isolated system of one neutral gallium atom and one neutral krypton atom, most stable electronic state found, E = 0 for the dissociated atoms; scalar-relativistic Hartree-Fock (remark: not checked against measurements); energy relative to the separated atoms at R = 0.6 Å: 1019.1 eV; energy relative to the separated atoms at R = 0.7 Å: 573.0 eV; energy relative to the separated atoms at R = 0.8 Å: 331.1 eV; energy relative to the separated atoms at R = 0.9 Å: 203.2 eV; energy relative to the separated atoms at R = 1 Å: 131.3 eV; energy relative to the separated atoms at R = 1.1 Å: 87.98 eV
clean ruthenium (0001) surface, reaction AlMe3 → AlMe2* + Me* (AlMe3 = trimethylaluminium) at a full inhibitor layer of butanethiol (bound by BuSH → C4H9S* + ½ H2; 5.7 per nm²), less one molecule per cell,, A = 1.57 nm² per cell; r2SCAN+rVV10 (remark: not checked against measurements); reaction energy from the separated reactants to the adsorbed products: -1.14 eV
(101̄0) face of AlN with all outermost Al singly NH₂-terminated and all outermost N singly H-terminated, reaction N-AlMeCl* + NH2 → N-AlCl(CH2)* + NH3 (hydrogen abstraction by a radical; following N-H* + AlMe2Cl → N-AlMeCl* + CH4; the grafted Al is bonded to one N and one NH2 of the surface), in-plane supercell area of 0.93 nm²; transition-state theory on HSE06-D3(BJ)//r2SCAN+rVV10 (remark: not checked against measurements); log10(kf/s⁻¹) at 300 °C starting from the adsorbed pre-reaction complex: 9.9
β-Si₃N₄, carbon replacing silicon neighboring a nitrogen-site vacancy, charge +3, on the N site with 3 Si at 1.73 Å, atom: C with 3 N at 1.38 to 1.40 Å, part of the defect; HSE06 ΔSCF on r2SCAN geometries (remark: such values missed their lab check); C 1s core-level binding energy shift relative to substitutional C on the Si site in charge state 0: 1.04 eV